Computed values

DFT (PBE) gives MoOsSe2Te2 [P2/m] an average Os-site bond length (6 nearest neighbors) of 2.594 angstrom.